Crystal, Symmetry, Theory, Mean atomic volume [Å³ per atom]
Ba3SrCu2, C2/m, r2SCAN+rVV10, 43
CaLaAg2, P4/mmm, DFT-r2SCAN, 26
CsTiSnCl6, C2, r2SCAN+U+rVV10, 32
MoPt6Au, P4/mmm, DFT-r2SCAN, 16